AlI2(a) → AlI(a) + I(a) on the Al-terminated (110) face of Al3Ti by r²SCAN+rVV10//rev-vdW-DF2 (remark: the same calculation in rev-vdW-DF2 missed its lab check; the top lies below the separated reactants or products) → transition-state energy relative to the adsorbed reactant 0.26 eV
gaseous AuBr3, name: gold tribromide by ωB97M-V//ωB97X-D3(BJ) (remark: spin-contaminated) → energy change of the cation on relaxation from the neutral geometry (with rearrangement) -1.12 eV